Computed values

At the LDA level, the (100) surface of VNa3O4 in No. 121 (5.0-Å-thick slab) shows a CBM depth below vacuum of 2.04 eV. At the PBE+D3(BJ) level, a two-dimensional structure of As4S3Se3 in No. 8 (1 layer thick) (remark: doubtful) shows a CBM depth below vacuum of 4.19 eV. According to PBE, the (110) surface of zinc-blende CdSe (8.7-Å-thick slab) has a CBM depth below vacuum of 4.37 eV. In the lab, CdSe (P63mc) shows an electron affinity of 4.95 eV (approximate value). At the HSE06 level, the (11-20) surface of Zn4MgSSe4 in No. 160 (6.0-Å-thick slab) shows a CBM depth below vacuum of 3.24 eV. According to PBE, the (100) surface of HfZrO4 in Pmmn (5.4 Å film) has a CBM depth below vacuum of 2.24 eV. According to PBE+D3(BJ), the (11-20) surface of SnLi2N2 in No. 164 (4.9-Å-thick slab) has a CBM depth below vacuum of 3.73 eV. At the HSE06@PBE level, the (100) surface of HfLi2O3 in No. 12 (18.7-Å-thick slab) shows a CBM depth below vacuum of 1.15 eV. At the r2SCAN+D3(BJ) level, the (010) surface of AlGaIn2As3P in No. 8 (10.3-Å-thick slab) shows a CBM depth below vacuum of 4.17 eV.